Calculated properties

TaNb3C4 (Pm-3m) / PBEsol / DOS within ~0.4 eV of EF 0.343 states/eV per atom / energy of mixing ΔE_mix (reference states: TaC and NbC, both in space group Fm-3m) -2.503 meV atom⁻¹
LiMnAs (P4/nmm), Li_{Mn}^{×}, supercell size: 24 atoms / PBEsol / DOS within ~0.4 eV of EF 0.237 states/eV per atom / spin polarisation of the electronic states near the Fermi level 28.12 % / total spin moment ms of the cell 4.213 μ_B / maximum spin magnetic moment on a single atom 3.496 μ_B
Nb2CAs MAX phase, V_{C}^{×}, supercell size: 32 atoms / r2SCAN / DOS within ~0.4 eV of EF 0.328 states/eV per atom
TaWSe2Te2 (P-6m2), vanadium at the W position, substitution level 1/4 / rev-vdW-DF2 (remark: doubtful) / DOS within ~0.4 eV of EF 0.523 states/eV per atom
Ti3CN2 (C2/m) / LDA / DOS within ~0.4 eV of EF 0.352 states/eV per atom
SrGa2 (P6/mmm), neutral O interstitial, 24-atom cell / PBEsol+D3(BJ) / DOS within ~0.4 eV of EF 0.418 states/eV per atom
NbW2ReS8 (Pmm2) / rev-vdW-DF2 / DOS within ~0.4 eV of EF 0.365 states/eV per atom
NbW3Te8 (Pm) / r2SCAN+D3(BJ)-ATM / DOS within ~0.4 eV of EF 0.278 states/eV per atom